Computed values

Rb2MgICl3 [Immm] by r²SCAN (remark: doubtful: the cell and its end members may not have kept one structure) => excess enthalpy over a mechanical mixture of I4/mmm Rb$_2$MgI$_4$ and I4/mmm Rb$_2$MgCl$_4$ 74.63 meV atom⁻¹
MgRb$_2$I$_2$Cl$_2$ [I4/mmm] by MACE-MPA-0 (machine-learned potential) (remark: doubtful: the cell and its end members may not have kept one structure) => excess enthalpy over a mechanical mixture of I4/mmm Rb$_2$MgI$_4$ and I4/mmm Rb$_2$MgCl$_4$ 59.03 meV atom⁻¹